formula; case; method; remark; result
CH3 adsorbed on Al-terminated RuAl(100) precovered with 2.5 Me-amd per nm²; 1.61 nm² cell, Me-amd: N,N'-dimethylacetamidinate; r2SCAN+rVV10//rev-vdW-DF2; the same calculation in rev-vdW-DF2 missed its lab check on clean surfaces; adsorption energy (negative if bound) -2.20 eV
atomic nitrogen on the bare Re(0001) surface; coverage of 0.95 × 10¹⁴ cm⁻²; rev-vdW-DF2; the same calculation in r2SCAN+rVV10 missed its lab check; "adsorption energy (negative if bound) -6.72 eV; adsorption energy (against half a free N2 molecule) -1.57 eV"
SiH3CH3 adsorbed on Ru/Si-terminated CsCl-type RuSi(110) precovered with 6.2 CO per nm²; periodic surface cell of 0.97 square nanometres; optB88-vdW//rev-vdW-DF2; "the same calculation in rev-vdW-DF2 missed its lab check on clean surfaces; it may split as it lands"; "adsorption energy (negative if bound) -0.92 eV; change in adsorption energy from the clean surface (positive if weaker) 0.54 eV"
SiHCl3* on (CH3)3CN-precovered Si-terminated t-MoSi2(112) (2.4 (CH3)3CN per nm²); periodic surface cell of 1.65 square nanometres; RPBE//rev-vdW-DF2; the same calculation in rev-vdW-DF2 missed its lab check on clean surfaces; adsorption energy (negative if bound) 0.19 eV
CO on η2-CuAl(001) with mixed Al/Cu termination (cell axes ordered b < c < a); -; r2SCAN+rVV10//rev-vdW-DF2; the same calculation in rev-vdW-DF2 missed its lab check; "adsorption energy (negative if bound) -0.79 eV; formation energy (against CH4(g), H2O(g) and H2(g)) 2.28 eV"
atomic Cl adsorbed on hydroxylated wurtzite ZnO(0001), with 5.6 bridging OH per nm²; coverage of 0.92 × 10¹⁴ cm⁻²; RPBE-D3//r2SCAN+rVV10; "not checked against measurements; a self-trapped state could be lower; the gap nearly closes, so it's sensitive to the cell and method; the slab has an unscreened polarization field; a bond of the surface opens"; "adsorption energy (negative if bound) -2.33 eV; adsorption energy (against half a free Cl2 molecule) -1.04 eV"
CH3CH2CCH adsorbed on Co/Si-terminated CoSi2(110); -; rev-vdW-DF2; this method missed its lab check; "adsorption energy (negative if bound) -2.63 eV; formation energy (against CH4(g) and H2(g)) 2.85 eV"
WF6 on the clean diamond(100)-(2×1) surface with symmetric dimers; 0.99 intact molecules per nm²; HSE06-D3//r2SCAN+rVV10; "the same calculation in r2SCAN+rVV10 missed its lab check; at best metastable, as a reacted form is lower in r2SCAN+rVV10"; adsorption energy (negative if bound) -0.37 eV
RuCp2 adsorbed on bare β-Si3N4(0001); 0.67 intact molecules per nm²; ωB97M-V//r2SCAN+rVV10; "not checked against measurements; partly dissociated, with a bond stretched by over 18%; the surface is metastable, as it has a lower form"; adsorption energy (negative if bound) -3.13 eV
SiH3(NMe2) adsorbed on hydroxylated monoclinic ZrO2(-111), with 2.3 terminal OH, 2.3 bridging OH and 2.3 H2O per nm²; 0.75 intact molecules per nm²; r2SCAN+rVV10; not checked against measurements; adsorption energy (negative if bound) -1.03 eV
SiH4_ad on the Si termination of tetragonal WSi2(112) already bearing Cl adatoms at an areal density of 8.0 nm⁻²; periodic surface cell of 1.24 square nanometres; rev-vdW-DF2; "this method missed its lab check on clean surfaces; the surface itself rearranges; the layer rearranges into a lower form than its reference; may include a further rebuilding of the surface"; "adsorption energy (negative if bound) -0.24 eV; change in adsorption energy from the clean surface (positive if weaker) 0.00 eV"
H-precovered Rh(111) (11.9 H per nm²) with adsorbed RhCl3; periodic surface cell of 1.01 square nanometres; rev-vdW-DF2; this method missed its lab check on clean surfaces; adsorption energy (negative if bound) -3.78 eV
Ir(MeCp)(cod) adsorbed on Ir(111) precovered with 7.4 O per nm²; 1.61 nm² cell, cod: 1,5-cyclooctadiene; r2SCAN+rVV10//rev-vdW-DF2; "the same calculation in rev-vdW-DF2 missed its lab check on clean surfaces; includes a transfer of charge that depends on the cell, and is probably overstated"; adsorption energy (negative if bound) -1.50 eV
CH4 adsorbed on Ge(110), with one H on each top Ge atom; coverage 0.74 per nm², intact; rev-vdW-DF2//r2SCAN+rVV10; not checked against measurements; adsorption energy (negative if bound) -0.10 eV
InMe3 adsorbed on GaN(0001), with H on three in four of the top Ga atoms; 0.95 intact molecules per nm²; rev-vdW-DF2//r2SCAN+rVV10; "not checked against measurements; the slab has an unscreened polarization field; at best metastable, as a reacted form is lower in r2SCAN+rVV10; a bond of the surface opens"; adsorption energy (negative if bound) -1.02 eV
CO adsorbed on AlN(0001), with OH on three in four of the top Al atoms and H2O on the rest; coverage 1.00 per nm², intact; r2SCAN+rVV10; "not checked against measurements; the slab has an unscreened polarization field; the surface is metastable, as it has a lower form"; adsorption energy (negative if bound) -0.17 eV